Relaxed structures from a DFT study of these cases:
- a Ga vacancy with added 3 H near the interface of Al2O3 on GaN(0001)
- a Ga vacancy near the interface of Al2O3 on GaN(0001)

They can include metastable forms and reference structures, such as a clean host or a free molecule. Learned potentials proposed many of the starting structures, and made any amorphous part.

A periodic cell (Al52Ga74H7N75O79, charge +1, net moment 1 μB), relaxed in r2SCAN:
287
Lattice="11.4785 0 0 -0.4415 11.47 0 -0.3313 -0.3754 23.6772" pbc="T T T"
N 7.855 5.496 0.035
N 0.79 10.085 0.029
N 8.737 2.456 0.106
N 2.522 4.01 0.069
N 10.947 4.785 0.124
N 6.957 8.553 0.146
N 6.535 0.173 0.222
N 0.333 1.688 0.182
N 4.741 6.265 0.16
N 1.678 7.063 0.249
N 3.898 9.364 0.184
N 10.038 7.832 0.298
N 9.15 10.886 0.285
Ga 5.156 1.484 0.665
Ga 2.154 2.198 0.69
Ga 7.353 3.736 0.67
Ga 4.308 4.47 0.745
Ga 2.539 10.629 0.736
Ga 8.295 0.733 0.845
Ga 10.471 3.007 0.764
Ga 1.22 5.244 0.795
Ga 9.57 6.002 0.803
Ga 6.549 6.749 0.766
Ga 3.476 7.573 0.814
Ga 0.337 8.357 0.831
Ga 5.665 9.83 0.816
Ga 10.963 11.338 0.79
Ga 8.677 9.082 0.886
N 5.185 1.448 2.654
N 2.111 2.209 2.661
N 10.501 2.976 2.714
N 7.395 3.733 2.669
N 4.306 4.495 2.706
N 1.226 5.269 2.738
N 6.528 6.791 2.725
N 2.539 10.629 2.701
N 10.954 11.38 2.733
N 8.287 0.698 2.771
N 9.61 6.019 2.751
N 3.436 7.567 2.751
N 0.353 8.335 2.767
N 8.721 9.094 2.807
N 5.649 9.861 2.752
Ga 3.431 0.946 3.328
Ga 0.354 1.705 3.347
Ga 5.639 3.221 3.324
Ga 2.548 3.982 3.349
Ga 4.762 6.276 3.35
Ga 6.507 0.191 3.356
Ga 8.727 2.49 3.362
Ga 10.941 4.752 3.376
Ga 7.838 5.503 3.353
Ga 1.673 7.048 3.385
Ga 10.057 7.806 3.384
Ga 6.953 8.572 3.396
Ga 3.87 9.363 3.356
Ga 0.795 10.118 3.392
Ga 9.178 10.89 3.385
N 6.52 0.189 5.307
N 3.426 0.951 5.289
N 0.351 1.705 5.308
N 8.743 2.477 5.321
N 5.643 3.234 5.287
N 2.542 3.992 5.31
N 10.944 4.753 5.331
N 7.849 5.522 5.306
N 4.763 6.295 5.306
N 1.667 7.048 5.338
N 10.065 7.811 5.34
N 6.968 8.592 5.341
N 3.873 9.365 5.308
N 0.787 10.113 5.341
N 9.185 10.887 5.333
Ga 8.291 0.688 5.947
Ga 5.189 1.456 5.931
Ga 7.407 3.743 5.939
Ga 4.313 4.507 5.92
Ga 6.534 6.801 5.941
Ga 3.44 7.577 5.931
Ga 5.639 9.877 5.944
Ga 2.557 10.643 5.945
Ga 11.389 -0.07 5.966
Ga 2.106 2.213 5.964
Ga 10.511 2.971 5.971
Ga 1.224 5.262 5.97
Ga 9.612 6.022 5.953
Ga 0.348 8.327 5.969
Ga 8.746 9.1 5.956
N -0.074 -0.075 7.923
N 8.303 0.674 7.904
N 5.183 1.461 7.88
N 2.099 2.221 7.933
N 10.523 2.965 7.94
N 7.415 3.746 7.89
N 4.307 4.525 7.872
N 1.214 5.267 7.944
N 9.611 6.019 7.909
N 6.549 6.822 7.891
N 3.439 7.591 7.885
N 0.354 8.326 7.946
N 8.772 9.099 7.912
N 5.643 9.89 7.896
N 2.555 10.652 7.893
Ga 6.52 0.214 8.535
Ga 8.738 2.459 8.523
Ga 5.635 3.245 8.484
Ga 7.844 5.528 8.545
Ga 4.775 6.313 8.474
Ga 1.688 7.058 8.527
Ga 10.063 7.79 8.538
Ga 6.985 8.626 8.503
Ga 3.874 9.382 8.518
Ga 0.808 10.12 8.532
Ga 3.432 0.956 8.56
Ga 0.352 1.683 8.616
Ga 2.563 4 8.552
Ga 10.914 4.758 8.583
Ga 9.204 10.887 8.562
N 5.627 3.266 10.41
N 4.796 6.335 10.406
N 7.001 8.678 10.443
N 6.501 0.264 10.485
N 3.414 0.974 10.518
N 8.736 2.458 10.461
N 2.586 4.012 10.53
N 7.802 5.523 10.514
N 1.857 6.919 10.484
N 9.964 7.704 10.497
N 3.872 9.412 10.469
N 0.869 10.175 10.486
N 9.237 10.887 10.518
N 0.35 1.645 10.62
N 10.88 4.747 10.575
H 0.717 9.232 10.838
H 10.874 7.924 10.9
Ga 7.381 3.711 11.042
Ga 5.166 1.537 11.148
Ga 10.465 2.92 11.13
Ga 4.383 4.567 11.055
Ga 1.194 5.228 11.118
Ga 6.533 6.881 11.07
Ga 3.546 7.638 11.093
Ga 8.768 9.133 11.105
Ga 5.658 9.945 11.05
Ga 8.289 0.68 11.161
Ga 2.121 2.233 11.206
Ga 2.601 10.682 11.197
Ga -0.07 -0.174 11.304
Ga 9.509 5.964 11.291
H 8.34 0.603 12.694
O 6.639 7.41 12.831
O 4.811 1.895 12.928
O 7.3 3.335 12.862
O 4.827 4.761 12.893
O 1.069 5.048 12.938
O 3.942 7.54 12.882
O 9.162 8.944 12.92
O 5.377 10.017 12.872
O 1.81 2.438 13.051
O 10.352 2.947 13.06
O 9.038 6.114 13.137
O -0.196 10.687 13.078
O 2.575 10.837 13.087
H 1.214 8.337 13.483
O 0.396 7.824 13.575
Al 5.596 3.271 13.739
Al 8.196 7.681 13.678
Al 0.444 3.549 13.794
Al 5.355 8.409 13.812
Al 8.695 2.864 13.873
Al 4.144 6.074 13.873
Al 4.192 10.897 13.918
Al 10.578 9.263 14.117
Al 0.877 6.226 14.305
Al 1.142 11.238 14.31
Al 2.807 2.442 14.545
O 8.606 1.301 14.748
O 2.613 6.106 14.738
O 11.066 5.026 14.804
Al 9.293 5.676 14.917
O 7.003 8.642 14.855
O 5.49 0.47 15.034
O 4.12 3.575 14.99
O 5.157 6.879 15.039
O 4.265 9.42 14.963
O 0.357 0.858 15.119
O 9.616 7.588 15.102
O 2.986 0.787 15.227
O 6.605 2.955 15.236
O 8.89 3.972 15.184
O 9.453 10.258 15.249
O 0.743 9.761 15.274
Al 10.109 0.532 15.378
O 1.341 3.177 15.373
Al 6.985 1.167 15.608
O 7.545 5.93 15.722
Al 7.961 9.657 15.968
Al 6.531 7.332 16.14
Al 7.421 4.192 16.309
O 0.792 6.446 16.367
Al 4.456 0.847 16.513
Al 2.528 6.492 16.457
Al 0.61 1.979 16.643
Al -0.155 4.991 16.59
O 7.232 11.098 16.573
Al 4.329 3.945 16.724
Al 4.076 9.165 16.656
O 10.298 1.468 16.846
O 2.58 8.214 16.837
Al 1.008 9.172 16.895
O 9.796 5.812 16.989
Al 9.617 7.588 17.004
O 7.981 8.282 17.095
O 6.115 1.437 17.226
O 3.783 2.369 17.302
O 5.324 8.051 17.344
O 5.897 4.508 17.378
O 3.209 5.201 17.422
O 10.821 8.827 17.431
O 0.026 3.557 17.543
O 3.947 10.751 17.456
O 8.495 3.82 17.781
Al 7.113 0.365 18.097
O 1.473 1.355 18.093
Al 9.519 2.442 18.058
O 1.562 9.863 18.488
Al 9.054 5.351 18.708
O 8.468 1.172 18.778
Al 3.331 2.332 19.014
O 9.68 7.224 19.011
Al 5.062 7.673 19.065
Al 10.255 9.273 19.108
Al 1.512 -0.019 19.212
Al 5.88 4.641 19.211
O 1.612 6.634 19.337
O 8.666 10.105 19.331
O 5.88 10.775 19.252
O -0.647 10.993 19.293
Al 0.298 3.457 19.408
O 2.13 3.663 19.368
Al 2.902 5.319 19.362
O 4.625 6.009 19.412
O 3.727 8.796 19.41
Al 4.063 10.642 19.363
O 10.548 2.181 19.509
O 10.69 4.953 19.474
O 3.38 0.606 19.602
Al 1.924 8.437 19.64
Al 9.849 0.475 19.681
O 4.816 3.266 19.682
O 7.524 5.209 19.706
Al -0.231 6.664 19.843
O 6.492 8.082 19.932
Al 7.101 9.677 19.862
O 0.103 8.495 20.084
O 1.565 -0.287 21.134
O 6.727 2.077 21.343
O 0.522 3.615 21.317
O 3.009 5.166 21.287
O 3.952 10.61 21.316
O 9.315 0.616 21.411
O 3.395 2.291 21.54
O 5.79 4.774 21.525
O 2.028 8.621 21.46
Al 5.241 2.935 21.57
O 8.951 3.853 21.578
O 10.776 6.319 21.575
O 7.232 9.753 21.63
Al 3.15 0.456 21.675
Al 7.592 5.129 21.655
O 8.013 6.917 21.726
O 4.82 7.642 21.734
O 10.013 9.256 21.738
Al 0.464 9.582 21.762
Al 8.343 2.125 21.896
Al 2.225 3.651 21.858
Al 10.594 4.514 21.922
Al 6.623 8.064 21.887
Al 4.46 5.899 21.976
Al 3.649 8.994 22.009
Al 8.752 10.47 22.148
Al 9.615 7.525 22.154
H -0.022 1.292 22.838
H 6.242 -0.229 22.878
H 1.344 6.717 22.907
N 3.087 0.513 23.643
N 5.256 2.866 23.643

A periodic cell (Al52Ga74H7N75O79, charge +1, net moment 1 μB), relaxed in r2SCAN:
287
Lattice="11.4785 0 0 -0.4415 11.47 0 -0.3313 -0.3754 23.6772" pbc="T T T"
N 7.853 5.497 0.036
N 0.79 10.086 0.032
N 8.736 2.457 0.107
N 2.522 4.011 0.068
N 10.946 4.788 0.121
N 6.955 8.554 0.146
N 6.534 0.174 0.222
N 0.332 1.689 0.182
N 4.74 6.266 0.163
N 3.895 9.363 0.183
N 1.677 7.065 0.25
N 10.036 7.834 0.301
N 9.149 10.888 0.285
Ga 5.155 1.484 0.665
Ga 2.154 2.2 0.69
Ga 7.351 3.737 0.671
Ga 4.306 4.47 0.746
Ga 2.539 10.629 0.739
Ga 8.294 0.734 0.845
Ga 10.471 3.01 0.763
Ga 1.219 5.245 0.794
Ga 9.569 6.003 0.802
Ga 6.547 6.751 0.767
Ga 3.474 7.573 0.817
Ga 0.337 8.358 0.833
Ga 5.662 9.831 0.816
Ga 10.963 11.34 0.789
Ga 8.675 9.085 0.886
N 5.184 1.449 2.655
N 2.111 2.212 2.661
N 10.501 2.979 2.713
N 7.394 3.735 2.669
N 4.306 4.497 2.707
N 1.227 5.271 2.737
N 6.527 6.793 2.726
N 2.539 10.63 2.704
N 10.954 11.382 2.732
N 8.284 0.7 2.77
N 9.61 6.02 2.752
N 3.435 7.568 2.754
N 0.353 8.337 2.768
N 8.72 9.096 2.808
N 5.646 9.862 2.753
Ga 3.43 0.947 3.328
Ga 0.354 1.708 3.345
Ga 5.638 3.223 3.324
Ga 6.505 0.192 3.356
Ga 8.726 2.492 3.36
Ga 2.548 3.984 3.35
Ga 10.942 4.755 3.375
Ga 7.837 5.505 3.351
Ga 4.761 6.278 3.353
Ga 1.672 7.05 3.388
Ga 10.056 7.809 3.382
Ga 6.951 8.575 3.395
Ga 3.869 9.364 3.36
Ga 0.794 10.12 3.393
Ga 9.177 10.894 3.382
N 6.519 0.191 5.308
N 3.425 0.952 5.29
N 0.352 1.709 5.306
N 8.743 2.48 5.319
N 5.643 3.236 5.287
N 2.543 3.995 5.312
N 10.948 4.757 5.331
N 7.849 5.525 5.305
N 4.762 6.299 5.31
N 1.667 7.051 5.342
N 10.064 7.815 5.339
N 6.965 8.596 5.339
N 3.871 9.364 5.314
N 0.786 10.116 5.342
N 9.185 10.894 5.33
Ga 8.29 0.692 5.946
Ga 5.189 1.458 5.932
Ga 7.407 3.746 5.937
Ga 4.315 4.509 5.921
Ga 9.613 6.024 5.946
Ga 6.534 6.805 5.941
Ga 3.438 7.577 5.942
Ga 8.743 9.107 5.948
Ga 5.637 9.879 5.947
Ga 2.554 10.644 5.948
Ga 11.388 -0.065 5.965
Ga 2.108 2.216 5.963
Ga 10.511 2.975 5.967
Ga 1.228 5.266 5.977
Ga 0.348 8.33 5.97
N -0.077 -0.067 7.921
N 8.3 0.681 7.904
N 5.182 1.463 7.88
N 2.103 2.223 7.93
N 10.524 2.972 7.934
N 7.418 3.75 7.889
N 4.314 4.527 7.872
N 9.616 6.02 7.902
N 6.553 6.828 7.891
N 3.434 7.587 7.9
N 8.766 9.114 7.902
N 5.639 9.892 7.9
N 2.55 10.65 7.897
N 1.224 5.273 7.954
N 0.355 8.33 7.95
Ga 6.518 0.217 8.535
Ga 8.742 2.465 8.521
Ga 5.639 3.245 8.484
Ga 7.848 5.533 8.539
Ga 4.783 6.313 8.481
Ga 1.686 7.061 8.548
Ga 10.061 7.801 8.514
Ga 6.986 8.632 8.505
Ga 3.869 9.382 8.524
Ga 0.8 10.127 8.536
Ga 3.432 0.954 8.563
Ga 0.355 1.693 8.609
Ga 2.574 3.998 8.553
Ga 10.922 4.761 8.577
Ga 9.201 10.897 8.56
N 5.637 3.263 10.41
N 4.81 6.336 10.409
N 9.831 7.688 10.443
N 6.999 8.687 10.447
N 6.498 0.266 10.485
N 3.413 0.959 10.52
N 8.745 2.464 10.461
N 2.608 4.002 10.529
N 7.811 5.525 10.512
N 1.777 6.981 10.543
N 3.863 9.402 10.473
N 0.843 10.199 10.489
N 9.236 10.908 10.52
N 0.357 1.673 10.61
N 10.904 4.751 10.568
H 1.072 7.597 10.938
H 0.581 9.293 10.866
Ga 7.387 3.708 11.042
Ga 5.646 9.949 11.05
Ga 5.16 1.536 11.149
Ga 10.473 2.933 11.131
Ga 4.4 4.568 11.056
Ga 1.234 5.207 11.11
Ga 6.541 6.886 11.079
Ga 3.549 7.617 11.09
Ga 8.77 9.162 11.121
Ga 8.282 0.69 11.162
Ga 2.136 2.233 11.204
Ga 2.588 10.665 11.206
Ga -0.072 -0.123 11.295
Ga 9.529 5.947 11.271
H 8.329 0.615 12.696
O 6.685 7.408 12.842
O 4.81 1.908 12.929
O 7.314 3.346 12.864
O 4.845 4.763 12.894
O 1.075 5.066 12.936
O 3.991 7.535 12.868
O 9.195 8.969 12.933
O 5.394 10.019 12.873
O 1.817 2.446 13.046
O 10.367 2.957 13.063
O 9.134 6.158 13.131
H 10.842 7.284 13.09
O -0.186 10.758 13.071
O 2.595 10.859 13.086
O 0.133 7.713 13.513
Al 5.607 3.276 13.741
Al 8.226 7.708 13.704
Al 0.459 3.568 13.799
Al 5.375 8.411 13.813
Al 8.709 2.869 13.875
Al 4.163 6.081 13.869
Al 4.207 10.894 13.919
Al 10.638 9.345 14.098
Al 0.895 6.252 14.308
Al 1.176 11.232 14.307
Al 2.825 2.436 14.532
O 2.627 6.128 14.726
O 8.63 1.307 14.75
O -0.392 5.026 14.82
O 7.006 8.656 14.864
O 5.511 0.47 15.03
O 4.129 3.579 14.99
Al 9.297 5.683 14.95
O 5.17 6.882 15.042
O 4.28 9.422 14.963
O 9.524 7.561 15.149
O 0.396 0.827 15.169
O 3.01 0.78 15.225
O 6.615 2.95 15.235
O 8.886 3.983 15.182
O 0.737 9.71 15.224
O 9.473 10.267 15.252
Al 10.133 0.543 15.391
O 1.361 3.167 15.366
Al 7.004 1.166 15.606
O 7.534 5.921 15.762
Al 7.979 9.66 15.972
Al 6.533 7.34 16.152
Al 7.413 4.188 16.317
O 0.804 6.489 16.342
Al 2.548 6.508 16.446
Al 4.475 0.85 16.509
Al -0.126 5.018 16.598
O 7.254 11.106 16.572
Al 0.634 1.999 16.654
Al 4.323 3.945 16.725
Al 4.083 9.174 16.656
O 10.314 1.512 16.84
O 2.59 8.225 16.832
Al 0.995 9.143 16.868
O 9.813 5.806 17.005
Al 9.584 7.582 17.03
O 7.959 8.305 17.126
O 6.128 1.438 17.224
O 3.788 2.366 17.299
O 5.317 8.049 17.349
O 5.889 4.493 17.387
O 3.2 5.205 17.415
O 10.806 8.822 17.42
O 0.081 3.589 17.55
O 3.96 10.758 17.459
O 8.495 3.819 17.784
Al 7.119 0.36 18.095
O 1.492 1.381 18.12
Al 9.506 2.44 18.065
O 1.548 9.859 18.462
Al 9.052 5.343 18.717
O 8.472 1.165 18.78
Al 3.315 2.323 19.006
O 9.67 7.22 19.014
Al 5.057 7.673 19.069
Al 10.265 9.289 19.097
Al 1.522 -0.022 19.207
Al 5.873 4.634 19.216
O 1.604 6.637 19.331
O 8.678 10.108 19.342
O 5.89 10.769 19.252
O -0.641 11.008 19.276
Al 0.304 3.462 19.409
O 2.137 3.669 19.382
Al 2.898 5.324 19.364
O 4.62 6.007 19.411
O 3.723 8.801 19.41
Al 4.075 10.642 19.368
O 10.548 2.19 19.504
O 10.683 4.951 19.492
O 3.386 0.598 19.604
Al 1.918 8.442 19.63
Al 9.856 0.481 19.688
O 4.81 3.257 19.685
O 7.519 5.203 19.709
Al -0.238 6.668 19.845
O 6.49 8.077 19.934
Al 7.111 9.667 19.858
O 0.098 8.5 20.076
O 1.566 -0.293 21.129
O 6.727 2.075 21.344
O 0.521 3.612 21.319
O 3.003 5.173 21.291
O 3.957 10.608 21.32
O 9.32 0.62 21.415
O 3.392 2.286 21.545
O 5.785 4.773 21.525
O 2.025 8.62 21.454
Al 5.237 2.93 21.567
O 8.948 3.854 21.58
O 10.778 6.326 21.578
O 7.237 9.75 21.627
Al 3.151 0.453 21.675
Al 7.588 5.128 21.657
O 8.013 6.917 21.727
O 4.818 7.641 21.734
O 10.018 9.258 21.744
Al 0.464 9.58 21.765
Al 8.342 2.127 21.899
Al 2.225 3.651 21.854
Al 10.593 4.517 21.916
Al 6.621 8.064 21.888
Al 4.457 5.899 21.98
Al 3.645 8.992 22.008
Al 8.754 10.47 22.147
Al 9.613 7.528 22.157
H -0.023 1.295 22.838
H 6.24 -0.229 22.878
H 1.344 6.718 22.908
N 3.086 0.512 23.644
N 5.255 2.866 23.644

A periodic cell (Al52Ga74H7N75O79, charge +1, net moment 1 μB), relaxed in r2SCAN:
287
Lattice="11.4785 0 0 -0.4415 11.47 0 -0.3313 -0.3754 23.6772" pbc="T T T"
N 7.87 5.506 0.044
N 0.795 10.1 0.038
N 8.747 2.466 0.115
N 2.532 4.012 0.082
N 10.96 4.793 0.128
N 6.544 0.184 0.226
N 0.34 1.698 0.189
N 4.752 6.273 0.167
N 1.689 7.073 0.249
N 6.967 8.561 0.151
N 3.91 9.377 0.189
N 10.052 7.841 0.29
N 9.157 10.895 0.286
Ga 5.165 1.493 0.67
Ga 2.161 2.203 0.7
Ga 7.364 3.747 0.676
Ga 2.548 10.638 0.739
Ga 8.304 0.742 0.847
Ga 10.48 3.019 0.769
Ga 4.316 4.48 0.751
Ga 1.231 5.255 0.798
Ga 9.584 6.014 0.803
Ga 6.56 6.758 0.769
Ga 3.487 7.583 0.813
Ga 0.347 8.368 0.83
Ga 5.676 9.84 0.819
Ga 10.968 11.349 0.793
Ga 8.689 9.089 0.882
N 5.191 1.46 2.66
N 2.116 2.221 2.67
N 10.506 2.991 2.72
N 7.4 3.746 2.675
N 4.312 4.507 2.713
N 1.233 5.282 2.741
N 6.534 6.803 2.73
N 2.545 10.641 2.706
N 10.957 11.393 2.738
N 8.29 0.71 2.775
N 9.617 6.033 2.753
N 3.442 7.579 2.752
N 0.359 8.348 2.768
N 8.727 9.105 2.806
N 5.655 9.873 2.756
Ga 3.438 0.957 3.329
Ga 0.358 1.718 3.348
Ga 5.645 3.233 3.327
Ga 6.511 0.203 3.359
Ga 8.73 2.503 3.363
Ga 2.553 3.995 3.352
Ga 10.947 4.768 3.378
Ga 7.844 5.516 3.354
Ga 4.768 6.29 3.351
Ga 1.679 7.062 3.386
Ga 10.063 7.82 3.382
Ga 6.959 8.584 3.396
Ga 3.877 9.374 3.356
Ga 0.8 10.131 3.391
Ga 9.18 10.901 3.384
N 6.52 0.203 5.313
N 3.43 0.965 5.291
N 0.351 1.723 5.31
N 8.742 2.492 5.323
N 5.647 3.247 5.291
N 2.543 4.008 5.314
N 10.946 4.774 5.335
N 7.852 5.538 5.309
N 4.764 6.311 5.309
N 1.669 7.065 5.342
N 10.066 7.83 5.338
N 6.968 8.607 5.342
N 3.876 9.376 5.31
N 0.789 10.132 5.344
N 9.182 10.903 5.336
Ga 8.288 0.706 5.948
Ga 5.192 1.472 5.937
Ga 7.408 3.761 5.942
Ga 4.318 4.521 5.917
Ga 6.535 6.815 5.943
Ga 3.442 7.59 5.937
Ga 5.64 9.891 5.949
Ga 2.563 10.656 5.938
Ga 11.385 -0.051 5.959
Ga 2.11 2.227 5.957
Ga 10.508 2.991 5.964
Ga 1.228 5.28 5.975
Ga 9.612 6.044 5.953
Ga 0.348 8.343 5.965
Ga 8.744 9.114 5.954
N -0.088 -0.049 7.923
N 8.291 0.696 7.909
N 5.181 1.478 7.889
N 2.102 2.232 7.926
N 10.514 2.992 7.932
N 7.415 3.766 7.896
N 4.313 4.537 7.866
N 9.61 6.052 7.909
N 6.546 6.837 7.894
N 3.435 7.602 7.892
N 0.35 8.347 7.946
N 8.763 9.116 7.91
N 5.637 9.905 7.904
N 2.563 10.665 7.889
N 1.217 5.29 7.953
Ga 6.51 0.227 8.545
Ga 8.735 2.481 8.527
Ga 5.636 3.263 8.494
Ga 2.573 4.011 8.537
Ga 4.774 6.322 8.478
Ga 1.687 7.083 8.537
Ga 6.979 8.638 8.507
Ga 3.871 9.388 8.527
Ga 0.808 10.138 8.497
Ga 9.183 10.9 8.543
Ga 3.431 0.966 8.564
Ga 0.349 1.721 8.588
Ga 10.905 4.786 8.572
Ga 7.847 5.55 8.551
Ga 10.06 7.819 8.552
N 5.628 3.282 10.421
N 4.791 6.338 10.404
N 6.984 8.685 10.446
N 0.898 10.345 10.429
N 6.485 0.27 10.501
N 3.407 0.976 10.53
N 8.733 2.479 10.469
N 2.595 4.015 10.503
N 7.818 5.547 10.518
N 1.777 7.014 10.521
N 9.953 7.754 10.507
N 3.863 9.398 10.482
N 9.202 10.899 10.511
N 0.342 1.712 10.603
N 10.872 4.787 10.555
H 1.126 7.677 10.936
H 10.826 8.034 10.948
Ga 1.212 5.232 11.036
Ga 10.451 2.981 11.141
Ga 7.382 3.742 11.05
Ga 4.377 4.58 11.071
Ga 6.517 6.879 11.059
Ga 3.54 7.609 11.106
Ga 8.731 9.144 11.137
Ga 5.647 9.941 11.06
Ga -0.107 -0.095 11.15
Ga 8.268 0.708 11.166
Ga 5.165 1.558 11.169
Ga 2.131 2.261 11.21
Ga 2.629 10.672 11.228
Ga 9.518 6.011 11.313
H 0.429 9.812 12.623
H 8.345 0.609 12.696
O 6.57 7.37 12.827
O 4.796 1.944 12.938
O 7.302 3.374 12.87
O 4.752 4.774 12.917
O 1.082 5.05 12.855
O 3.867 7.496 12.908
O 9.065 8.931 12.948
O 5.354 9.971 12.879
O 1.83 2.488 13.043
O -0.106 10.548 12.98
O 10.366 3.016 13.067
O 2.576 10.853 13.121
O 9.017 6.112 13.159
O 0.206 7.857 13.435
Al 8.109 7.641 13.678
Al 5.591 3.315 13.75
Al 0.471 3.609 13.806
Al 5.295 8.346 13.823
Al 8.702 2.896 13.886
Al 4.007 6.046 13.94
Al 4.204 10.849 13.94
Al 0.832 6.374 14.008
Al 10.524 9.005 14.212
Al 1.199 11.193 14.423
Al 2.813 2.443 14.542
O 8.606 1.308 14.725
O -0.312 5.187 14.849
O 2.433 6.146 14.805
Al 9.321 5.709 14.949
O 6.952 8.594 14.866
O 5.473 0.474 15.024
O 0.319 0.814 14.998
O 4.107 3.603 15.013
O 4.252 9.395 14.981
O 5.083 6.837 15.062
O 6.629 2.966 15.229
O 8.958 3.985 15.201
O 9.581 7.602 15.157
O 9.437 10.21 15.209
O 2.966 0.796 15.272
O 0.73 9.735 15.331
Al 10.083 0.478 15.351
O 1.325 3.144 15.368
Al 6.984 1.162 15.59
O 7.512 5.915 15.663
Al 7.948 9.61 15.958
Al 6.486 7.291 16.148
Al 7.449 4.195 16.31
Al 4.462 0.843 16.534
Al 2.403 6.469 16.545
O 7.243 11.082 16.54
Al 0.592 1.939 16.599
Al -0.179 5.019 16.65
Al 4.339 3.96 16.748
Al 4.05 9.137 16.674
O 10.31 1.392 16.818
O 0.733 6.435 16.937
O 2.561 8.2 16.861
Al 0.979 9.128 16.945
O 9.711 5.796 16.971
Al 9.591 7.579 17.092
O 7.941 8.255 17.113
O 6.131 1.42 17.212
O 3.812 2.374 17.327
O 5.92 4.518 17.386
O 3.233 5.206 17.447
O 5.304 8.032 17.357
O -0.06 3.499 17.514
O 10.761 8.876 17.454
O 3.947 10.739 17.459
O 8.497 3.786 17.788
O 1.454 1.297 18.02
Al 9.586 2.44 18.018
Al 7.148 0.355 18.075
O 1.559 9.846 18.518
O 8.501 1.172 18.747
Al 9.06 5.321 18.712
Al 3.392 2.346 19.047
O 9.686 7.193 19.011
Al 5.065 7.67 19.08
Al 10.266 9.298 19.142
Al 1.519 -0.016 19.198
Al 5.906 4.647 19.216
O 5.893 10.784 19.24
O 8.669 10.11 19.347
O -0.637 11 19.343
Al 0.312 3.443 19.397
O 2.141 3.642 19.351
O 10.718 4.94 19.447
Al 2.924 5.309 19.386
O 4.65 6.003 19.443
O 3.741 8.803 19.437
Al 4.074 10.646 19.362
O 10.571 2.17 19.511
O 1.676 6.63 19.476
O 3.383 0.613 19.59
Al 9.854 0.487 19.687
O 4.852 3.272 19.7
O 7.544 5.202 19.719
Al 1.939 8.432 19.677
Al -0.194 6.648 19.818
O 6.497 8.086 19.942
Al 7.102 9.682 19.866
O 0.107 8.479 20.088
O 1.578 -0.268 21.144
O 0.539 3.614 21.317
O 3.048 5.125 21.304
O 3.97 10.628 21.319
O 9.316 0.625 21.417
O 6.737 2.076 21.361
O 3.413 2.289 21.537
O 5.816 4.778 21.548
O 2.033 8.656 21.487
Al 5.261 2.946 21.59
O 8.967 3.855 21.585
O 10.78 6.307 21.558
O 7.233 9.761 21.636
Al 3.16 0.461 21.681
Al 7.611 5.136 21.664
O 8.024 6.925 21.731
O 4.827 7.647 21.747
O 10.022 9.266 21.736
Al 0.471 9.605 21.77
Al 8.354 2.132 21.903
Al 2.236 3.639 21.874
Al 10.612 4.514 21.924
Al 6.631 8.07 21.891
Al 4.479 5.899 21.98
Al 3.664 9.01 22.012
Al 9.634 7.526 22.14
Al 8.757 10.476 22.146
H -0.013 1.302 22.845
H 6.25 -0.217 22.882
H 1.353 6.727 22.906
N 3.097 0.523 23.652
N 5.265 2.876 23.654
